The point defect $\mathrm{H_{i}}$ in LuNiGa$_5$ (space group P4/mmm) was studied in r²SCAN, where its binding energy for single-H insertion equals -0.70 eV, its relaxation volume of one H interstitial equals 3.6 Å^3 and its M$_{tot}$(host cell + one H atom) − M$_{tot}$(host cell) equals 0.00 μ_B.
Within r²SCAN, the point defect $\mathrm{H_{i}}$ in CaBe2Ge2-type LaIr$_2$Si$_2$ is found to have a binding energy for single-H insertion of -0.20 eV, a relaxation volume of one H interstitial of 2.6 Å^3 and a M$_{tot}$(host cell + one H atom) − M$_{tot}$(host cell) of 0.00 μ_B.
Within LDA, the point defect $\mathrm{H_{i}}$ in NaSrPd$_4$ (space group Cmmm) is found to have a binding energy for single-H insertion of 0.50 eV, a relaxation volume of one H interstitial of 4.1 Å^3 and a M$_{tot}$(host cell + one H atom) − M$_{tot}$(host cell) of 0.00 μ_B.
The point defect $\mathrm{H_{i}}$ in TbNiBC (space group P4/nmm) was studied in r²SCAN (remark: 4f moments left out), where its binding energy for single-H insertion equals -0.21 eV, its relaxation volume of one H interstitial equals 1.3 Å^3 and its M$_{tot}$(host cell + one H atom) − M$_{tot}$(host cell) equals 0.00 μ_B.
Interstitial H in LuRu4B4 (space group I41/acd) was studied in r²SCAN, where its binding energy for single-H insertion equals -0.18 eV, its relaxation volume of one H interstitial equals 3.1 Å^3 and its M$_{tot}$(host cell + one H atom) − M$_{tot}$(host cell) equals 0.00 μ_B.
Within r²SCAN, the point defect $\mathrm{H_{i}}$ in Sm$_2$O$_2$Te (space group I4/mmm) (remark: 4f moments left out) is found to have a binding energy for single-H insertion of -1.47 eV, a relaxation volume of one H interstitial of 4.3 Å^3 and a M$_{tot}$(host cell + one H atom) − M$_{tot}$(host cell) of 0.00 μ_B.
Interstitial H in LaIn3 (space group Pm-3m) was studied in r²SCAN, where its binding energy for single-H insertion equals -0.41 eV, its relaxation volume of one H interstitial equals 5.2 Å^3 and its M$_{tot}$(host cell + one H atom) − M$_{tot}$(host cell) equals 0.00 μ_B.
Within r²SCAN, the point defect $\mathrm{H_{i}}$ in MnP-type nickel germanide is found to have a binding energy for single-H insertion of -0.98 eV, a relaxation volume of one H interstitial of 3.3 Å^3 and a M$_{tot}$(host cell + one H atom) − M$_{tot}$(host cell) of 0.00 μ_B.